Simulation summary

With r2SCAN+rVV10, we obtain for the reaction CoCp(CO)2 → C7H4CoO2* + H* (by C-H scission; CoCp(CO)2 = dicarbonyl(cyclopentadienyl)cobalt) on bare Co(0001) (0.84 nm² cell) (remark: this method missed its lab check on barriers) an energy barrier with respect to the adsorbed state of 0.96 eV and an apparent barrier (transition state vs. separated reactants) of -1.76 eV.
Calculations on the reaction Ru(tmm)(CO)3 → Ru(tmm)(CO)2* + CO (Ru(tmm)(CO)3 = tricarbonyl(trimethylenemethane)ruthenium) at a full inhibitor layer of (dimethylamino)trimethylsilane (bound by SiMe3(NMe2) + H* → SiC3H9* + C2H7N; 2.8 per nm²), less one molecule per cell, on hydroxylated wurtzite ZnO(0001), with 5.6 bridging OH per nm² (1.44 nm² cell, gas at 10 Pa) with transition-state theory on ωB97M-V//r2SCAN+rVV10 (remark: not checked against measurements; from a constrained structure, not a true saddle; the polar slab has an unscreened field; with estimated vibrations) yield a log10 of the net turnover frequency in s⁻¹ at 150 °C, neglecting competing reactions of -12.4, a log10 of the net turnover frequency in s⁻¹ at 250 °C, neglecting competing reactions of -10.3 and a log10 of the net turnover frequency in s⁻¹ at 350 °C, neglecting competing reactions of -8.8.